{"compound": "La6MnS14Sn2", "space_group": "No. 143", "method": "DFT (r2SCAN)", "root-mean-square displacement of lanthanum along the c axis at 298 K [Å]": 0.102, "square root of the mean-square displacement (MSD) of La along an axis normal to c at 298 K [Å]": 0.089, "root-mean-square displacement of manganese along the c axis at 298 K [Å]": 0.133, "square root of the mean-square displacement (MSD) of Mn along an axis normal to c at 298 K [Å]": 0.100, "root-mean-square displacement of tin along the c axis at 298 K [Å]": 0.079, "square root of the mean-square displacement (MSD) of Sn along an axis normal to c at 298 K [Å]": 0.101}
{"compound": "F12Np2Sr", "space_group": "No. 140", "method": "DFT (r2SCAN)", "root-mean-square displacement of strontium along the c axis at 298 K [Å]": 0.096, "square root of the mean-square displacement (MSD) of Sr along an axis normal to c at 298 K [Å]": 0.100, "root-mean-square displacement of neptunium along the c axis at 298 K [Å]": 0.105, "square root of the mean-square displacement (MSD) of Np along an axis normal to c at 298 K [Å]": 0.092, "root-mean-square displacement of fluorine along the c axis at 298 K [Å]": 0.155, "square root of the mean-square displacement (MSD) of F along an axis normal to c at 298 K [Å]": 0.141}
{"compound": "weberite Ca2O7Sb2", "method": "DFT (r2SCAN)", "square root of the a-axis mean-square displacement of Ca at 298 K [Å]": 0.078, "rms displacement of Ca along the b axis at 298 K [Å]": 0.102, "root-mean-square displacement of calcium along the c axis at 298 K [Å]": 0.108, "square root of the a-axis mean-square displacement of Sb at 298 K [Å]": 0.050, "rms displacement of Sb along the b axis at 298 K [Å]": 0.051, "root-mean-square displacement of antimony along the c axis at 298 K [Å]": 0.053}
{"compound": "F3FeNa", "space_group": "No. 63", "method": "r²SCAN+U", "square root of the a-axis mean-square displacement of F at 298 K [Å]": 0.108, "rms displacement of F along the b axis at 298 K [Å]": 0.110, "root-mean-square displacement of fluorine along the c axis at 298 K [Å]": 0.117}